Simulation summary

compound & space group & theory & remark & heat of formation [eV atom⁻¹] \\
\hline
CaLaAg2As2 & P-3m1 & PET-OMat-S (machine-learned potential) & - & -0.77 \\
La4PdPtSi6 & C2 & r2SCAN & - & -1.00 \\
CuAuSn & F-43m & GAM & - & 0.15 \\
CdZn5S4Se2 & P3m1 & r2SCAN+D3(BJ) & doubtful: it includes the strain energy of another functional's geometry & -0.91 \\
MgPdCuGa & F-43m & PBEsol & - & -0.43 \\
YInSe2 & R-3m & LDA & doubtful: it includes the strain energy of another functional's geometry & -1.30 \\
TiV2Sb & P4_2/mmc & r2SCAN+D3(BJ) & - & -0.33 \\
YLuF2Cl4 & C2 & r2SCAN-L & - & -3.07 \\
Ag4AuSn & C2 & PBEsol & - & -0.06 \\
Ge3Si2 & R-3m & PET-OMat-S (machine-learned potential) & - & 0.02 \\
NaMgTeI & P3m1 & PET-OMAD-S (machine-learned potential) & - & -1.06 \\
TiNiRu5 & P4/mmm & AM05 & doubtful: it includes the strain energy of another functional's geometry & 0.28 \\
NbTiCN & P2/m & PET-OMat-S (machine-learned potential) & - & -1.06 \\
La2Bi & I4/mmm & PET-MAD-S 1.6 (machine-learned potential) & - & -0.93 \\
LaHf2Ga2 & I4/mmm & r2SCAN & - & -0.42 \\
Ba2LuO3Br & P4/nmm & PBEsol & - & -3.00 \\